DFT results

We ran r²SCAN+rVV10 on an Al atom occupying a Pd lattice site in tetragonal PdNiGe in P4/nmm (1/8 substitution) and found that its substitutional energy is 1.70 eV. When As substituting for S in 2H-NbS2 in P63/mmc (1 in 16) is calculated with optB88-vdW (remark: doubtful: it includes the strain energy of another functional's geometry), the substitutional energy is 2.10 eV. When P substituting for O (site 2 of 4) in Ba4Ti3O10 in Fmm2 (1 in 20) is calculated with r²SCAN+rVV10 (remark: doubtful: it includes the strain energy of another functional's geometry), the substitutional energy is 5.86 eV. When Ta substituting for Y in Y3AlO in Pm-3m (1 in 24) is calculated with optB88-vdW (remark: doubtful: it includes the strain energy of another functional's geometry), the substitutional energy is 2.24 eV. We ran BEEF-vdW on a Ta atom occupying a Ga lattice site in B2 CoGa (1/16 substitution) (remark: doubtful: it includes the strain energy of another functional's geometry) and found that its substitutional energy is -0.41 eV. When an Au atom occupying an Ir lattice site (14-fold site) in tetragonal Sc₂Ir₅P₂ in P4/mmm (1/20 substitution) is calculated with OFR2 (remark: doubtful: it includes the strain energy of another functional's geometry), the substitutional energy is -0.06 eV. When a Ni atom occupying an Au lattice site in yuanjiangite (AuSn) (1/16 substitution) is calculated with r²SCAN+rVV10, the substitutional energy is -0.11 eV. We ran r²SCAN+SOC on a Ge atom occupying an As lattice site in tetragonal La₅In₂As in I4/mcm (1/4 substitution) (remark: doubtful: it includes the strain energy of another functional's geometry) and found that its substitutional energy is 1.02 eV. We ran SevenNet-l3i5 (machine-learned potential) on a Si atom occupying a Ge lattice site in tetragonal YPdZnGe₂ in I4̄m2 (1/10 substitution) and found that its substitutional energy is -0.30 eV. When Mo substituting for Cu in SrCuO2 in Cmcm (1 in 8) is calculated with hybrid DFT (HSE06) (remark: doubtful: it includes the strain energy of another functional's geometry), the substitutional energy is -3.65 eV. We ran optB88-vdW on a S atom occupying an O lattice site (next to 2 Mn and 1 W) in orthorhombic Mn₂HfWO₈ in Cmmm (1/16 substitution) (remark: not the ground state; doubtful: it includes the strain energy of another functional's geometry) and found that its substitutional energy is 3.47 eV. When Hf substituting for Ca in CaMg3 in P63/mmc (1 in 12) is calculated with DFT (r2SCAN), the substitutional energy is 1.08 eV. We ran hybrid DFT (HSE06) on a Si atom occupying a Ga lattice site (8-fold site) in rhombohedral MgCo₄Ga₃ in R3̄m (1/12 substitution) and found that its substitutional energy is -0.74 eV. We ran SevenNet-l3i5 (machine-learned potential) on a Co atom occupying a Sn lattice site in hexagonal Ni₃Sn in P6₃/mmc (1/6 substitution) and found that its substitutional energy is 1.17 eV. We ran SevenNet-0 (machine-learned potential) on a Hg atom occupying a Ga lattice site in tetragonal Ga₂S₂Se in I4₁md (1/12 substitution) and found that its substitutional energy is 1.63 eV. When a C atom occupying a B lattice site (9-fold site) in monoclinic Ba₂Pd₅B₄ in C2/m (1/12 substitution) is calculated with DFT (r2SCAN), the substitutional energy is 0.65 eV. When a Ge atom occupying a P lattice site (site 3 of 6) in triclinic In₅Al₂NP₆ in P1 (1/12 substitution) is calculated with AM05 (remark: doubtful: it includes the strain energy of another functional's geometry), the substitutional energy is 1.90 eV. We ran DFT (r2SCAN) on Y substituting for Sr in SrZnSb2 in P4/nmm (1 in 8) and found that its substitutional energy is 0.25 eV. When a Zr atom occupying a vanadium lattice site in rhombohedral TaV₂C₂ in R3̄m (1/14 substitution) is calculated with MACE-MPA-0 (machine-learned potential), the substitutional energy is -0.05 eV. When a B atom occupying an Al lattice site (site 1 of 2) in monoclinic InAl₂As₃ in Cc (1/12 substitution) is calculated with DFT (r2SCAN), the substitutional energy is 2.27 eV. We ran DFT (PBEsol) on a W atom occupying a Ti lattice site in tetragonal Mg₂TiPd₉ in P4/mmm (1/4 substitution) (remark: doubtful) and found that its substitutional energy is 1.81 eV. When a Ta atom occupying a Hf lattice site in tetragonal HfTiCu₃ in P4/nmm (1/8 substitution) is calculated with DFT (PBEsol), the substitutional energy is 0.78 eV. We ran hybrid DFT (HSE06) on a Pb atom occupying an Al lattice site in cubic Sc₆Al₂N in Fm3̄m (1/8 substitution) (remark: doubtful: it includes the strain energy of another functional's geometry) and found that its substitutional energy is -0.14 eV. We ran TM on Pt substituting for Ag (6-fold site) in LaAg5 in P6/mmm (1 in 30) (remark: doubtful: it includes the strain energy of another functional's geometry) and found that its substitutional energy is -0.96 eV. We ran r²SCAN+D3(BJ)-ATM on an In atom occupying a Zn lattice site (next to 1 Se and 3 Te) in orthorhombic HgZn₃SeTe₃ in Amm2 (1/12 substitution) and found that its substitutional energy is 0.97 eV. We ran SevenNet-l3i5 (machine-learned potential) on Ag substituting for Pd (11-fold site) in VPd5As in P4/mmm (1 in 20) and found that its substitutional energy is 0.92 eV. When S substituting for N (next to 6 Al) in YSc2Al3N6 in P-3m1 (1 in 24) is calculated with DFT (PBEsol) (remark: doubtful), the substitutional energy is 0.94 eV. When a P atom occupying a Si lattice site (next to 2 Ge and 2 Si) in orthorhombic Si₂GeSn in I2₁2₁2₁ (1/16 substitution) is calculated with hybrid DFT (HSE06), the substitutional energy is 0.60 eV. We ran hybrid DFT (HSE06) on Fe substituting for Mn in Cs2MnSnTe4 in P-1 (1 in 4) (remark: doubtful: it includes the strain energy of another functional's geometry) and found that its substitutional energy is 0.79 eV. We ran DFT (r2SCAN) on a Hf atom occupying a Co lattice site in L21 MnCo₂Si (1/16 substitution) and found that its substitutional energy is 2.20 eV. We ran hybrid DFT (HSE06) on a Hf atom occupying a Ti lattice site (next to 4 Co, 4 Mo and 6 Ti) in tetragonal Ti₄MoCo₃ in P4/mmm (1/16 substitution) and found that its substitutional energy is 0.48 eV. When an Y atom occupying a Zr lattice site (11-fold site) in trigonal Zr₆Bi₂As in P31m (1/18 substitution) is calculated with MACE-MPA-0 (machine-learned potential), the substitutional energy is -0.27 eV.